[DFT (r2SCAN)] Mg15Cu [P-6m2, no. 187]: reflectance (450 nm) = 90 %, reflectance (550 nm) = 91 %, reflectance (633 nm) = 91 %, reflectance (650 nm) = 91 %
[r2SCAN+U] In2UBr4Cl2 [C2/m]: site moments (U) = 1.89 μB, site moments (Cl) = -0.03 μB